DFT results

Ag$_2$CuSiS$_4$ in I$\bar{4}$, neutral copper on the silicon site, 32-atom cell, from the pure elements
functional: DFT-PBEsol
formation enthalpy: 2.39 eV

CuI, neutral iodine vacancy in a sheet, 36-atom cell, I-rich
functional: r2SCAN+D3(BJ)-ATM
formation enthalpy: 2.83 eV

ordered Sn$_{0.0625}$Ge$_{0.875}$Si$_{0.0625}$ in P3m1, neutral germanium vacancy (site 3 of 14), 64-atom cell, from the pure elements
functional: PET-OMat-S (machine-learned potential)
formation enthalpy: 2.17 eV

Ti2Zn3Al3 in Pmmm, neutral Al vacancy (site 2 of 3), 32-atom cell, from the pure elements
functional: AM05
remark: doubtful: it includes the strain energy of another functional's geometry
formation enthalpy: 2.34 eV

BaSrPd$_2$Ga$_2$ in P$\bar{3}$m1, neutral gallium vacancy, 24-atom cell, from the pure elements
functional: DFT-r2SCAN
formation enthalpy: 1.14 eV

In$_4$AlP$_4$Sb in Imm2, neutral antimony on the phosphorus site (site 4 of 4), 30-atom cell, from the pure elements
functional: DFT-PBEsol
formation enthalpy: 0.73 eV

Ba$_2$Pd$_6$SnSb in C2/m, neutral barium vacancy, 30-atom cell, from the pure elements
functional: MACE-MPA-0 (machine-learned potential)
formation enthalpy: 3.61 eV

InAl5As5Sb in Cm, neutral In interstitial, 36-atom cell, from the pure elements
functional: DFT-PBEsol
formation enthalpy: 2.47 eV

Y5AgCu2 in I4/mcm, neutral Cu vacancy, 32-atom cell, from the pure elements
functional: PET-OMat-S (machine-learned potential)
formation enthalpy: 1.13 eV

HfPd$_2$Cu in P4/mmm, neutral copper vacancy, 32-atom cell, from the pure elements
functional: DFT-PBEsol
formation enthalpy: 0.93 eV

Ba$_4$SrGaAl$_5$ in P$\bar{6}$m2, neutral barium vacancy (14-fold site), 33-atom cell, from the pure elements
functional: BEEF-vdW
remark: doubtful: it includes the strain energy of another functional's geometry
formation enthalpy: 1.50 eV

Ta$_2$CuAl$_5$ in P4/mmm, neutral copper on the tantalum site (next to 8 Al and 4 Cu), 32-atom cell, from the pure elements
functional: r2SCAN+SOC
remark: doubtful: it includes the strain energy of another functional's geometry
formation enthalpy: 0.46 eV